Calculated properties

Calculations on an N atom (bonded to 2 C and Ta; N-C 1.45 Å, N-Ta 2.04 Å) of intact adsorbed Ta(NMe2)5 on fluorinated m-HfO₂(1̄11) at a coverage of 18.3 F atoms nm⁻² (at a coverage of 0.76/nm²) with r2SCAN+rVV10 (remark: the surface is metastable, as it has a lower form; a bond of the surface opens) yield a height above the adsorbate-free surface's top heavy atom of 4.9 Å. With r2SCAN+rVV10, we obtain for a Ru atom (bonded to H and 6 C, and to 2 Si and Ge of the surface) of intact adsorbed Ru(EtCp)2 on bare Si0.5Ge0.5(100), with buckled dimers (p(2×2)) (coverage 0.82 per nm²) (remark: one random arrangement of the alloy; partly dissociated, with a bond stretched by over 18%) a height above the adsorbate-free surface's top heavy atom of 0.9 Å. Calculations on a Hf atom (in C2H3Cl2HfO2; bonded to 2 O and 2 Cl, and to 2 O of the surface) of the adsorbed product of the step O-HfCl3* + AcOH → O-HfCl2(OAc)* + HCl (earlier: HfCl4 binds at O-H and loses Cl as HCl) on silanol-terminated SiO₂ (α-cristobalite, (101) face) with 4.9 single ≡Si–OH sites per nm² (at a coverage of 0.61/nm²) with r2SCAN+rVV10 (remark: the product may have lower forms) yield a height above the adsorbate-free surface's top heavy atom of 1.3 Å.